With PET-MAD-S 1.6+D3(BJ) (machine-learned potential), we obtain for W2MoS5Se in Cm, No. 8 a lowest ω_opt(Γ) (< 0 if imaginary) of 132.6 cm^-1.

Calculations on hafnium tungsten titanium carbide (Hf2WTiC4) in C2/m, No. 12 with MACE-MPA-0 (machine-learned potential) yield a lowest ω_opt(Γ) (< 0 if imaginary) of 84.02 cm^-1.

Calculations on ordered RuGe0.5Si0.5 in Pmn2_1, No. 31 with DFT-PBEsol yield a lowest ω_opt(Γ) (< 0 if imaginary) of 122.6 cm^-1.

With MACE-MPA-0 (machine-learned potential), we obtain for Ti2N2O in Cmc21 a lowest ω_opt(Γ) (< 0 if imaginary) of 79.82 cm^-1.

With PET-OMat-S+D3(BJ) (machine-learned potential), we obtain for Al2NP in R3m a lowest ω_opt(Γ) (< 0 if imaginary) of 159.3 cm^-1.

Calculations on ordered Hf0.5Ti0.5Si2 in F222, No. 22 with MACE-MPA-0 (machine-learned potential) yield a lowest ω_opt(Γ) (< 0 if imaginary) of 137.5 cm^-1.

With SevenNet-l3i5 (machine-learned potential), we obtain for RuNi2Cu2 in C2/m a lowest ω_opt(Γ) (< 0 if imaginary) of 136.4 cm^-1.

Calculations on tantalum vanadium nitride (TaVN2) in Imm2, No. 44 with DFT-PBEsol yield a lowest ω_opt(Γ) (< 0 if imaginary) of 285.8 cm^-1.

Calculations on hafnium titanium nitride (HfTi2N3) in I4/mmm, No. 139 with PET-MAD-S 1.6 (machine-learned potential) yield a lowest ω_opt(Γ) (< 0 if imaginary) of 132.3 cm^-1.

Calculations on ordered Sn0.5Ge0.25Si0.25 in P3m1, No. 156 with DFT-PBEsol yield a lowest ω_opt(Γ) (< 0 if imaginary) of 37.40 cm^-1.

With MACE-MPA-0 (machine-learned potential), we obtain for PdPtSbBi in P3m1, No. 156 a lowest ω_opt(Γ) (< 0 if imaginary) of 62.58 cm^-1.

With PET-MAD-S 1.6 (machine-learned potential), we obtain for intermetallic LuZrAu4 in C2/m, No. 12 a lowest ω_opt(Γ) (< 0 if imaginary) of 68.39 cm^-1.